First-principles data

1. ordered Mg0.5Zn0.5O (P3m1), (11-20) surface, 4.9 Å thick film: LDA electron affinity 3.84 eV
2. ordered Hf0.5Ti0.5O2 (Pc), (010) surface, 10.5 Å thick film: HSE06 electron affinity 4.10 eV